{"compound": "Sc6MoAs2", "space_group": "P-62m", "system": "(10-10) surface, 12.6 Å film", "method": "r2SCAN", "density of states within about 0.2 eV of the Fermi level [states/eV per atom]": 0.758}
{"compound": "RhPt3Al4", "space_group": "No. 146", "system": "Ir_Pt defect, 1 in every 12 substituted", "method": "r2SCAN", "substitution energy [eV]": 0.55}